Computed values

r²SCAN gives Cuᵢ⁰ in Cu₂BeCl₄ (space group I4̄2m, No. 121) (35 atoms/cell) a net μ_spin per cell of 1 μB and a maximum local spin moment of 0.155 μB.

r²SCAN gives Sb_As in Pb₃Zr₅As (space group P6₃/mcm, No. 193) (on 1 of 4 sublattice sites) a ΔE_sub of 1.57 eV.